Computed values

Calculations on the ligand transfer O* + COCl2 → O-COCl* + Cl*, which hands Cl to a top Mg atom (originally bonded to 5 O) on clean MgO(100) (lateral cell area of 1.41 nm²) with r²SCAN+rVV10 (remark: not checked against measurements) yield a ΔE_ads before reaction (negative if bound) of -0.52 eV and a ΔE_rxn (separated reactants → product) of -1.54 eV.
Calculations on the etch step (*Si)(*SiH)2Si(OCH3) + H2O(g) → (*Si)(*SiH)Si(OCH3)(OH) + *SiH2 (H2O breaking the Si-Si chain bond) on H-terminated Si(110) (one H per surface Si atom) (periodic slab with a lateral area of 1.25 nm²) with HSE06-D3(BJ)//r²SCAN+rVV10 (remark: not checked against measurements) yield a ΔE_ads prior to reaction (< 0 when bound) of -0.19 eV, a ΔE (separated reactants → product) of 0.40 eV and a reaction energy from separated reactants to product at the most favorable site found of 0.32 eV.
Calculations on the reaction O-Zr(C5H5)(NMe2)2* + H2O2 → O-Zr(C5H5)(NMe2)(OOH)* + HNMe2 (co-reactant's ligand exchange; following O-H* + ZrCp(NMe2)3 → O-Zr(C5H5)(NMe2)2* + HNMe2; the grafted Zr is bonded to one O of the surface) on α-cristobalite SiO2(101) surface with 4.9 single silanol groups/nm² (periodic cell with a 1.63 nm² cross section) with HSE06-D3(BJ)//r²SCAN+rVV10 (remark: not checked against measurements) yield a ΔE_ads of the pre-reaction complex (negative when bound) of -0.26 eV, an energy of reaction ΔE_r (reactants and products both separated) of -0.69 eV, a net energy change from isolated reactants to isolated products at the most favorable site examined of -0.87 eV, a reaction energy from isolated reactants to adsorbed products (before desorption) of -1.18 eV and a desorption energy of the gas-phase product of 0.50 eV.
Calculations on the reaction AlMe2Cl → AlMeCl* + Me* (dissociative adsorption) on clean monoclinic HfO2(-111) (periodic cell with a 1.31 nm² cross section) with rev-vdW-DF2//r²SCAN+rVV10 (remark: not checked against measurements) yield a ΔE_ads of the pre-reaction complex (negative when bound) of -2.58 eV and a reaction energy from the separated reactants to the product, at the best site found of -2.18 eV.
With HSE06-D3(BJ)//r²SCAN+rVV10, we obtain for the reaction S-H* + InMe3 → S-InMe2* + CH4 (first ligand exchange) on Ge(100)-(2×1), with one SH and one H on each dimer, and every SH on the same side of the row (1.28 nm² cell) (remark: not checked against measurements) an adsorption energy of the reactant before it reacts (negative values mean binding) of -0.81 eV, an E_rxn (separated products vs. separated reactants) of -2.19 eV, a reaction energy from separated reactants to adsorbed products, before desorption of -2.39 eV and a desorption energy of the gaseous product of 0.20 eV.
With ωB97M-V//r²SCAN+rVV10, we obtain for the ligand transfer O* + POCl3 → O-POCl2* + Cl*, which hands Cl to a top Mo atom (originally bonded to 6 O) on bare α-MoO3(010) (1.29 nm² cell) (remark: not checked against measurements; the slab may be too thin) a ΔE_ads before reaction (negative if bound) of -0.55 eV and a ΔE_rxn (separated reactants → product) of 0.39 eV.
Calculations on the reaction H2S → SH* + H* (dissociative adsorption) on clean GaAs(110) (1.35 nm² slab cell) with r²SCAN+rVV10 (remark: not checked against measurements) yield an adsorption energy of the reactant before it reacts (negative values mean binding) of -0.86 eV and a reaction energy ΔE, separated reactants → product of -0.95 eV.
With rev-vdW-DF2//r²SCAN+rVV10, we obtain for the reaction O-SnBr3* + H2O → O-SnBr2(OH)* + HBr (co-reactant's ligand exchange; following O-H* + SnBr4 → O-SnBr3* + HBr; the grafted Sn is bonded to three O of the surface) on a-InGaZnO4 surface, OH coverage 6.9 nm⁻² (1.16 nm² slab cell) (remark: not checked against measurements; one patch of a glass that a learned potential made) an adsorption energy of the reactant before it reacts (negative values mean binding) of -0.96 eV and a reaction energy for the lowest-energy site found, between separated reactants and separated products of 0.31 eV.
With r²SCAN+rVV10, we obtain for the etch step (*Si)3CH + H2O(g) → (*Si)2CH2 + *Si(OH) (H2O breaking the C-Si back bond) on 4H-SiC(000-1), with one H on each top C atom (0.98 nm² cell) (remark: not checked against measurements; on the hexagonally stacked one of this polytype's two terraces) a ΔE_ads prior to reaction (< 0 when bound) of -0.16 eV.
With RPBE//r²SCAN+rVV10, we obtain for the reaction O-AlMe(OiPr)* + H2O → O-Al(OH)(OiPr)* + CH4 (co-reactant's ligand exchange; following O-H* + AlMe2(OiPr) → O-AlMe(OiPr)* + CH4; the grafted Al is bonded to two O of the surface) on hydroxylated monoclinic ZrO2(-111), with 4.5 bridging OH per nm² (1.33 nm² cell) (remark: not checked against measurements; includes a rearrangement of the surface) a ΔE_ads of the pre-reaction complex (negative when bound) of -0.66 eV.
With RPBE//r²SCAN+rVV10, we obtain for the reaction H2(g) + Cl* → H* + HCl(g) (exchange with a surface group; the molecule's H atom bonds to the surface group's Cl atom, and the rest of the molecule stays on the surface) at a surface In atom on otherwise clean 2×2-reconstructed InP(111)A (H adsorbed on a neighbouring P atom, 1.80 nm² slab cell) (remark: not checked against measurements; that state lies past the path's highest saddle) an adsorption energy of the reactant before it reacts (negative values mean binding) of 0.02 eV.
Calculations on the reaction TiCl4 → TiCl3* + Cl* (dissociative adsorption) on clean Re(0001) (1.05 nm² slab cell) with r²SCAN+rVV10 (remark: not checked against measurements) yield an adsorption energy of the reactant before it reacts (negative values mean binding) of -3.17 eV and a reaction energy at the most stable site found, from separated reactants to product of -3.11 eV.
With r²SCAN+rVV10, we obtain for the reaction As(CH3)3(g) → As(CH3)2* + CH3* (dissociative adsorption; As(CH3)2 goes to the As atom and CH3 to the Al atom) at two bonded surface atoms (bare Al and bare As) on pristine (110) facet of AlAs (periodic cell with a 1.36 nm² cross section) (remark: not checked against measurements) a ΔE_ads of the pre-reaction complex (negative when bound) of -1.38 eV and a product energy relative to the isolated reactants of -1.17 eV.
Calculations on the reaction O-H* + SiH2(NEt2)2 → O-SiH2(NEt2)* + HNEt2 (first ligand exchange) on bixbyite-structure In2O3(111) surface hydroxylated with 3.4 bridge-bonded OH per nm² (1.78 nm² slab cell) with HSE06-D3(BJ)//r²SCAN+rVV10 (remark: not checked against measurements; a more strongly bound state lies off this path) yield an adsorption energy of the reactant before it reacts (negative values mean binding) of -1.44 eV.
Calculations on the ligand transfer F* + AlCl(CH3)2 → CH3* + AlFCl(CH3), which hands CH3 to a top Si atom (originally bonded to 3 N and 1 F) on (0001) surface of β-Si3N4 covered with 6.0 F/nm² and 6.0 NH/nm² (lateral cell area of 1.50 nm²) with ωB97M-V//r²SCAN+rVV10 (remark: not checked against measurements) yield a ΔE_ads before reaction (negative if bound) of -0.92 eV, a reaction energy at infinite separation of both reactants and products of -0.27 eV, a reaction energy from the separated reactants to the adsorbed products, before desorption of -0.79 eV and a product desorption energy of 0.52 eV.
Calculations on the etch step CH2F2(g) → CH2F (on 1 O and 1 Y) + F (on 3 Y) (CH2F2 breaking its C-F bond) on bare (111)-oriented bixbyite Y2O3 surface (periodic slab with a lateral area of 1.94 nm²) with HSE06-D3(BJ)//r²SCAN+rVV10 (remark: not checked against measurements) yield a ΔE_ads prior to reaction (< 0 when bound) of -0.79 eV and a ΔE (separated reactants → product) of -3.22 eV.
Calculations on the etch step (*C)2(*CH)CH + CF3(g) → (*C)2(*CH)C• + CHF3(g) (CF3• taking H) on (2×1)-reconstructed diamond(100), dimer atoms each terminated by one H (periodic slab with a lateral area of 1.01 nm²) with r²SCAN+rVV10 (remark: not checked against measurements) yield a ΔE_ads prior to reaction (< 0 when bound) of -0.19 eV, an energy of reaction for infinitely separated reactants and products of -0.07 eV, a reaction energy from separated reactants to adsorbed products of -0.37 eV and a desorption energy of the gas-phase product of 0.31 eV.
Calculations on the reaction O-H* + Ti(NMe2)4 → O-Ti(NMe2)3* + HNMe2 (first ligand exchange) on Si0.5Ge0.5(100), with OH on each dimer's Si and H on its Ge, on alternate sides of the row (1.22 nm² cell) with HSE06-D3(BJ)//r²SCAN+rVV10 (remark: not checked against measurements; one random arrangement of the alloy) yield an adsorption energy of the reactant before it reacts (negative values mean binding) of -1.00 eV, an E_rxn (separated products vs. separated reactants) of -1.59 eV, a reaction energy from separated reactants to adsorbed products, before desorption of -1.78 eV and a desorption energy of the gaseous product of 0.19 eV.
With RPBE//r²SCAN+rVV10, we obtain for the ligand transfer F* + Si(CH3)4 → CH3* + SiF(CH3)3, which hands CH3 to a top Li atom (originally bonded to 5 F) on (100) LiF (lateral cell area of 1.18 nm²) (remark: not checked against measurements) a ΔE_ads before reaction (negative if bound) of 0.20 eV, a reaction energy at infinite separation of both reactants and products of 2.03 eV and a reaction energy from the separated reactants to the adsorbed products, before desorption of 3.31 eV.
Calculations on the reaction Sb(CH3)3(g) → Sb(CH3)2* + CH3* (dissociative adsorption; Sb(CH3)2 goes to the Sb atom and CH3 to the Al atom) at two bonded surface atoms (bare Al and bare Sb) on unpassivated clean AlSb(110) surface (1.61 nm² slab cell) with RPBE//r²SCAN+rVV10 (remark: not checked against measurements) yield an adsorption energy of the reactant before it reacts (negative values mean binding) of -0.32 eV and a reaction energy ΔE, separated reactants → product of -0.66 eV.
Calculations on the reaction H2O(g) → OH* + H* (dissociative adsorption; OH goes to the Ge atom and H to the Sn atom) at the two atoms of one dimer (bare Ge and bare Sn) on clean Ge(001)-2x1 (2.56 nm² slab cell) with RPBE//r²SCAN+rVV10 (remark: not checked against measurements) yield an adsorption energy of the reactant before it reacts (negative values mean binding) of -0.21 eV and a reaction energy ΔE, separated reactants → product of -0.24 eV.
Calculations on the reaction AlCl3(g) + H* → AlCl2* + HCl(g) (exchange with a surface group; the molecule's Cl atom bonds to the surface group's H atom, and the rest of the molecule stays on the surface) at a surface N atom on H/InN(000-1) (H on 3 of every 4 surface atoms, 1.30 nm² slab cell) with RPBE//r²SCAN+rVV10 (remark: not checked against measurements) yield an adsorption energy of the reactant before it reacts (negative values mean binding) of -2.40 eV, an E_rxn (separated products vs. separated reactants) of 0.11 eV, a reaction energy from separated reactants to adsorbed products, before desorption of 0.07 eV and a desorption energy of the gaseous product of 0.04 eV.
Calculations on the ligand transfer Cl* + Ga(CH3)3 → CH3* + GaCl(CH3)2, which hands CH3 to a top Mg atom (originally bonded to 5 Cl) on MgCl2(10-14) (1.56 nm² cell) with ωB97M-V//r²SCAN+rVV10 (remark: not checked against measurements) yield a ΔE_ads before reaction (negative if bound) of -0.86 eV and a reaction energy at infinite separation of both reactants and products of 1.14 eV.
Calculations on the ligand transfer F* + HCl → Cl* + HF, which hands Cl to a top Sc atom (originally bonded to 6 F) on ScF3(100) (6-fold coordinated site) (lateral cell area of 1.62 nm²) with r²SCAN+rVV10 (remark: not checked against measurements) yield a ΔE_ads before reaction (negative if bound) of -0.40 eV, a reaction energy at infinite separation of both reactants and products of 0.17 eV, a reaction energy from the separated reactants to the adsorbed products, before desorption of -1.12 eV, a product desorption energy of 1.28 eV and an energy change of reaction at infinite separation of reactants and products, using the lowest-energy form of the surface found of 0.04 eV.